hydroxylated (-111) surface of monoclinic HfO2 with 2.3 terminal and 2.3 bridging OH groups per nm², surface Hf atom (bonded to 7 O, and to F of the adsorbate; 1.9 Å below the adsorbate-free surface's top heavy atom) beside reacted ClF3 (split into ClF2 (on Hf) and F (on Hf)), at a coverage of 0.76/nm² | r2SCAN ΔSCF on r2SCAN+rVV10 geometries (remark: its lab check passed, but had no case like this; its calibration, in a metal, may not carry over; other products may be lower; less sure for a transition metal in a compound) | BE(Hf 4f7/2) relative to E_vac of the surface prior to adsorption (single-line experimental calibration) 21.94 eV
Si3Ge (P-4m2) with Al on 2.08% of the Ge sites (2.5×10²⁰ cm⁻³), ordered alloy, periodic array of neutral dopants, at the undoped r2SCAN lattice, no spin-orbit coupling | LAK on r2SCAN geometries (remark: not checked against measurements) | computed forbidden energy gap of the dopant-free host 0.929 eV
intermetallic IrAl (Pm-3m), Cu substituting for Al at the (110) antiphase boundary, R = 1/2[1-11], after in-plane sliding away from the ideal structure | RPBE on r2SCAN geometries (remark: not checked against measurements; the reference site may not be converged) | ΔE_seg (site adjacent to the fault plane, nearest position, negative = segregation favored) 0.678 eV | segregation energy at the lowest-energy site near the fault (negative = bound) 0.356 eV
a-TiO2 (4.1 OH/nm²), inhibitor layer of 3-hexyne (bound by hexyne + H* → C6H11*), slab cell with a surface area of 1.46 nm² | HSE06-D3(BJ)//r2SCAN+rVV10 (remark: r2SCAN+rVV10 missed its lab check on layers' densities and losses; one patch of a glass that a learned potential made; sensitive to the site) | differential reaction energy per molecule between coverages of 0 and 0.7 nm⁻² -2.12 eV | differential reaction energy per molecule between coverages of 0.7 and 1.4 nm⁻² -1.81 eV | differential reaction energy per molecule between coverages of 1.4 and 2 nm⁻² -1.88 eV | differential reaction energy per molecule between coverages of 2 and 2.7 nm⁻² -1.55 eV | differential reaction energy per molecule between coverages of 2.7 and 3.4 nm⁻² -1.28 eV
pristine W(110), reaction [C4H10O3P]H* + HfCp(NMe2)3 → [C4H10O3P]Hf(C5H5)(NMe2)2* + HNMe2 (HfCp(NMe2)3 = (cyclopentadienyl)tris(dimethylamido)hafnium) at a full inhibitor layer of butylphosphonic acid (bound by BuPO3H2 → PC4H10O3* + ½ H2; 5.4 per nm²), less one molecule per cell,, A = 1.48 nm², P = 10 Pa | transition-state theory on rev-vdW-DF2//r2SCAN+rVV10 (remark: not checked against measurements; a higher saddle may lie on the way; an unconfirmed saddle; the reference layer relaxed to a lower form; with estimated vibrations) | Arrhenius activation energy of the reaction from the adsorbed state at 250 °C 1.38 eV | log10 of the forward rate constant from the adsorbed state (s⁻¹) at 250 °C -5.1 | log10 of the reactive uptake coefficient at 250 °C -20.5
polar Pca2₁ phase of ZrO2 with 3.12 cat.% Mn and compensating vacancies on 1.56% of O sites, fully relaxed Zr31MnO63 supercell, one special quasi-random structure | PBEsol | mean static dielectric constant at fixed strain 26.3 | static dielectric constant along the long a axis at fixed strain 22.5 | constant-strain static dielectric constant, b-axis component 28.2 | static relative permittivity εr along the polar c-axis at constant strain 28.2
gas-phase reaction Be(OEt)2 → Be(OH)(OEt) + C2H4 | CCSD(T)//PBE0-D3(BJ) (remark: not checked against measurements) | enthalpy change of the reaction at 298 K 45.3 kJ/mol
neutral F atom interacting with a neutral Sc atom in vacuum, lowest state identified, spin-unrestricted SCF | scalar-relativistic r2SCAN (remark: spin-contaminated, so the true ground state's may differ) | Nα − Nβ at R = 0.5 Å 2
the transition state of the gas-phase silylation Pt(CH3)2(cod) + Si2H6 → Pt(SiH3)(CH3)(cod) + SiH3CH3, singlet path, step 2 of 2; cod: 1,5-cyclooctadiene | ωB97X-D3(BJ) | absolute frequency of the imaginary mode 227 cm-1 | Pt–Si bond length (additional bond between the reactants) 2.38 Å | Mayer bond order (MBO) of the additional Pt–Si bond linking the reactants 0.67 | C–Si bond length (additional bond between the reactants) 2.71 Å | Mayer bond order (MBO) of the additional C–Si bond linking the reactants 0.18 | net Hirshfeld charge on the first reactant moiety 0.24 e
In-Ga-Zn oxide (amorphous, 3:1:1 metal atomic ratio), O atom (neighbours In at 2.06 Å (which has 6 O), In at 2.15 Å (5 O), In at 2.19 Å (5 O)), sample 2, generated by quenching, no defect introduced, smeared by 1 eV, energy axis anchored to the peak position measured for ZnO | r2SCAN with a full core hole (remark: not checked against measurements; a learned potential made the glass) | σ_peak (O K-edge absorption, 1st of 3 peaks) 1.10 Mb | σ_peak (O K-edge, 2nd of 3 peaks) 0.84 Mb | maximum cross-section of the 3rd of 3 peaks in the O K-edge absorption spectrum 0.49 Mb
M-phase (P21/c) Hf0.5Zr0.5O2 (110) film with 8 layers of metal ions and vacuum on both sides, hafnium planes alternating with zirconium planes, each surface having 1 oxygen atom(s) per 38 Å² cell replaced with 2 fluorine atoms apiece | LDA on r2SCAN+rVV10 geometries (remark: not checked against measurements) | surface energy (mean of both faces, relative to the crystal and free HF and H2O at 0 K) 0.47 J m⁻² | energy above the monoclinic bulk (space group P21/c), with HF and H2O referenced to the free molecules at 0 K 141.7 meV per cation | relative energy of the parent bulk polymorph, referenced to bulk monoclinic P21/c 0.3 meV per cation | energy of the exchange reaction between the bare film and HF, evolving H2O, per O replaced by 2 F (negative if exothermic) -2.777 eV | abs. face-to-face vacuum-level offset 0.04 eV
polar Pca2₁ phase of Hf0.5Zr0.5O2 with 3.12 cat.% Zn and compensating vacancies on 1.56% of O sites, σ = 0, one Zr16Hf15ZnO63 SQS supercell, coherent polarization reversal with polar/spacer layer exchange | HSE06 on r2SCAN+rVV10 geometries (remark: not checked against measurements; may be too low, as this method's own top may lie elsewhere; another path to the same state is lower) | ferroelectric switching barrier 56.1 meV per formula unit
gas-phase dissociative ionization e⁻ + SnMe2(SiH3) → SnMe2 + SiH3⁺ + 2 e⁻ | ωB97M-V//ωB97X-D3(BJ) (remark: not checked against measurements) | 0 K thermochemical limit for the reaction 9.62 eV
In-Ga-Zn oxide (amorphous, 5:1:6 metal atomic ratio), O atom (bonded to 1 In and 3 Zn; 3.25 Å from the defect) at an O vacancy holding two H (charge 0; as two H on metals; the missing O was bonded to 2 In and 1 Ga; nearest metals Ga at 1.8 Å, In at 2.1 Å, Zn at 3.0 Å, In at 3.2 Å and Zn at 3.4 Å) | HSE06 on r2SCAN geometries (remark: such values missed their lab check; a learned potential made the glass; includes a lasting rearrangement of the glass) | ¹⁷O quadrupole coupling constant (C_Q) 3.76 MHz
diamond cubic elemental silicon, Cu substitutional (Cu(Si)), charge -2, spin 1/2, about Cs symmetry, nucleus: Cu with 4 Si at 2.27 to 2.31 Å, part of the defect, 2.31 Å from the atom with the most spin | r2SCAN on HSE06 geometries | spin density integrated over the atom's Voronoi cell 0.211 electrons
low quartz (silicon(IV) oxide), As-N pair (As(Si)–N(O)), charge -1, spin 1/2, about C1 symmetry, nucleus: Si with 4 O at 1.61 to 1.62 Å, 3.14 Å from the atom with the most spin | DD-PBE0 on HSE06 geometries (remark: this charge is never the stable one; the isotropic part lacks core polarization) | ²⁹Si isotropic hyperfine coupling constant -21.4 MHz | ²⁹Si anisotropic hyperfine parameter b (with A∥ = a + 2b) -1.30 MHz
P21/c monoclinic phase of ZrO2 with Be dopants at 9.38% of cation sites and charge-neutralizing O vacancies at 4.69% of sites, fully relaxed Zr29Be3O61 supercell, one special quasi-random structure | HSE06 | mean static dielectric constant at fixed strain 17.9 | smallest principal static relative permittivity, strain-clamped 16.0 | middle eigenvalue of the static dielectric tensor at fixed strain 18.6 | highest principal static relative permittivity at constant strain 19.2
In-Ga-Zn oxide (amorphous, 3:2:1 metal atomic ratio), O atom (bonded to 2 In and 1 Ga at 1.84 to 2.28 Å), no defects, quench #1 | HSE06 on r2SCAN geometries (remark: such values missed their lab check; a learned potential made the glass) | ¹⁷O quadrupole coupling constant (C_Q) 5.39 MHz
amorphous InGaZnO4 of low density (5.53 g/cm³), Zn atom (bonded to 4 O; 3.52 Å from the defect) at an O vacancy (charge 0; the missing O was bonded to 1 In, 2 Ga and 1 Zn; nearest metals Ga at 1.7 Å, Zn at 1.8 Å, In at 2.4 Å, Ga at 2.5 Å and Ga at 3.4 Å) | LAK on r2SCAN geometries (remark: such values missed their lab check; a learned potential made the glass) | zinc-67 quadrupolar coupling C_Q -24.7 MHz
gas-phase NH3⁺ formation via e⁻ + TaCl5(NH3) → TaCl5 + NH3⁺ + 2e⁻ | B2GP-PLYP-D3(BJ)//ωB97X-D3(BJ) (remark: not checked against measurements) | 0 K thermochemical limit for the reaction 11.28 eV
zirconium diphosphide (ZrP2) (Pnma), r2SCAN-relaxed structure, b < a < c | r2SCAN + Boltzmann transport with a constant mean free path (remark: this method missed its lab check; the mean Hall coefficient's sign depends on the scattering that is assumed; the bands' parts of the mean Hall coefficient nearly cancel, so unequal scattering could change even its sign; so anisotropic that a polycrystal's value can lie far from the mean) | initial slope dρ_H/dB of the ordinary Hall resistivity for B ∥ a at 295 K (negative if electron-like) 22.1 ×10⁻¹⁰ m³/C | 295 K ordinary Hall coeff. (low field, B along b, − for electrons, + for holes) -42.4 ×10⁻¹⁰ m³/C | low-field ordinary Hall coeff. (295 K, B ∥ c, n-type negative) -1.29 ×10⁻¹⁰ m³/C | ordinary Hall coefficient R0 in the weak-field limit at 295 K, averaged over directions (negative for electron-like carriers) -7.21 ×10⁻¹⁰ m³/C
gas-phase dissociative electron attachment e⁻ + Ru(chd)(CO)3 → Ru(chd)(CO)2⁻ + CO, chd: 1,3-cyclohexadiene | PBE0-D3(BJ)//ωB97X-D3(BJ) (remark: not checked against measurements) | 0 K thermochemical limit for the reaction 0.59 eV
(11-25) twin boundary in TaN of WC structure type | RPBE (remark: not checked against measurements) | specific grain boundary energy 2.577 J m⁻²
bcc Fe (Im-3m), Ru on Fe's site | RPBE (remark: this method missed its lab check) | isotropic elastic dipole (positive for lattice expansion) 5.5 eV
hydroxylated monoclinic ZrO2(-111), with 4.5 bridging OH per nm², reaction O-H* + Hf(OtBu)4 → O-Hf(OtBu)3* + tBuOH (Hf(OtBu)4 = tetrakis(tert-butoxo)hafnium), 1.33 nm² cell, gas at 10 Pa | transition-state theory on rev-vdW-DF2//r2SCAN+rVV10 (remark: this method missed its lab check on sticking probabilities; includes a rearrangement of the surface) | Arrhenius activation energy of the reaction from the adsorbed state at 250 °C 0.31 eV | log10 of the forward rate constant from the adsorbed state (s⁻¹) at 250 °C 10.5
In-Ga-Zn oxide (amorphous, 1:3:2 metal atomic ratio), Zn atom (neighbours O at 1.88, 1.95, 2.03 and 2.05 Å; nearest metal Zn at 2.79 Å; 4.51 Å from the defect) at an O vacancy (charge +1; the missing O was bonded to 3 Ga; nearest metals Ga at 1.7 Å, Ga at 1.7 Å, Zn at 3.1 Å, Ga at 3.3 Å and Zn at 3.3 Å) | HSE06 on r2SCAN geometries (remark: not checked against measurements; a learned potential made the glass; the isotropic part lacks core polarization; this form is never the stable one in HSE06) | ⁶⁷Zn isotropic hyperfine parameter A_iso 9.0 MHz | ⁶⁷Zn hyperfine tensor eigenvalue closest to zero 8.1 MHz | principal value of A(⁶⁷Zn) with the second-largest magnitude 8.3 MHz | principal ⁶⁷Zn HFCC (largest in magnitude) 10.7 MHz
the reaction CF3C(O)CC(CF3)O* → CC(CF3)O* + CF3CO* on Ru(0001) | harmonic transition-state theory on r2SCAN+rVV10//rev-vdW-DF2 (remark: the same calculation in rev-vdW-DF2 missed its lab check on barriers) | log10(k1/s⁻¹), forward step, T = 200 °C 6.1 | log10(k1/s⁻¹), forward step, T = 300 °C 7.3 | log10(k1/s⁻¹), forward step, T = 400 °C 8.1 | log10 of the reverse rate coefficient in s⁻¹ per surface site at 300 °C, for unit coverages of the reacting species 4.9
neutral Ne atom interacting with a neutral Xe atom in vacuum, lowest-lying state found, measured from the free-atom dissociation limit | scalar-relativistic LDA (remark: the same calculation in r2SCAN missed its lab check on noble gases' repulsion below 80 eV) | two-body interaction energy at 0.5 Å separation 1042.9 eV | two-body interaction energy at 0.6 Å separation 606.7 eV | two-body interaction energy at 0.7 Å separation 378.4 eV | two-body interaction energy at 0.8 Å separation 237.4 eV | two-body interaction energy at 0.9 Å separation 147.9 eV | two-body interaction energy at 1 Å separation 93.38 eV
tetragonal P4mm PbTiO3(001) slab between two Rh-terminated RhAl(001) contacts held at the same potential, 16 cation planes thick, ending in TiO2 below and PbO above, CsCl-type RhAl strained to fit the film, abrupt single-domain model | LDA on r2SCAN+rVV10 geometries (remark: not checked against measurements; the electrode is strained by up to 7.8%) | Eup − E_down per unit area -0.11 J m⁻²
β-Ga2O3 (C2/m), F on O's site next to Mg on Ga's site, in its lowest form at each charge | HSE06 (remark: the supercell may bias an open shell's anisotropy; not checked against measurements) | ΔE^f (q = +1, EF = Ev, hydrostatic, ΔV/V0 = -1.5%) 80 meV | ΔE^f (q = +1, EF = Ev, hydrostatic, ΔV/V0 = +1.5%) -85 meV | formation energy at -2% (001) biaxial strain relative to the unstrained crystal, charge state +1, Fermi level at the valence band maximum 133 meV | formation energy at +2% (001) biaxial strain relative to the unstrained crystal, charge state +1, Fermi level at the valence band maximum -55 meV | strain-induced shift in formation energy for charge state q = +1 with EF at the valence band maximum, uniaxial stress along [100], ε = -1% 6 meV | strain-induced shift in formation energy for charge state q = +1 with EF at the valence band maximum, uniaxial stress along [100], ε = +1% -4 meV
In-Ga-Zn oxide (amorphous, 4:2:3 metal atomic ratio), In atom (bonded to 5 O; 3.92 Å from the defect) at an O vacancy holding two H (charge 0; as two H on metals; the missing O was bonded to 3 In; nearest metals In at 1.9 Å, In at 2.2 Å, In at 2.3 Å, Zn at 2.9 Å and Zn at 3.2 Å) | LAK on r2SCAN geometries (remark: such values missed their lab check, which had only other elements; a learned potential made the glass) | C_Q (e²qQ/h) of ¹¹⁵In -187 MHz
Ta((CH3)3CN)(CH3NCH2)(N(CH3)2)2 adsorbed on Al-terminated Al3Ta(110) | rev-vdW-DF2 | longest C-N bond length in the adsorbate 1.50 Å | max. C-C bond length (adsorbate) 1.55 Å